According to RPBE//rev-vdW-DF2, adsorbed layer of H atoms on Mo(110) (1.12 nm² cell) (remark: at best metastable in rev-vdW-DF2) has a mean formation energy per adsorbate at 22.3 per nm², against H2(g) of -0.30 eV and a mean formation energy per adsorbate at 23.2 per nm², against H2(g) of -0.26 eV.
According to ωB97X-D3(BJ), gaseous PtF6⁺ (quartet, cation of: platinum hexafluoride) has a Hirshfeld charge on Pt of 1.25 e, a Hirshfeld partial charge on each fluorine atom of -0.04 e, a Pt Hirshfeld spin population of 1.36 and a spin population (Hirshfeld) of each fluorine atom of 0.27.